Compound & Case & Functional & Remark & Hf 4f7/2 BE (vs. E$_{vac}$ of the adsorbate-free surface, one-point calibration to experiment) [eV] \\
\hline
hydroxylated monoclinic HfO2(001), with 7.6 bridging OH per nm² & surface Hf atom (bonded to 6 O, and to N of the adsorbate; 1.1 Å below the adsorbate-free surface's top heavy atom) beside intact adsorbed NH3, coverage 0.95 per nm² & r²SCAN ΔSCF on r²SCAN+rVV10 geometries & its lab check passed, but had no case like this; its calibration, in a metal, may not carry over; less sure for a transition metal in a compound & 21.38 \\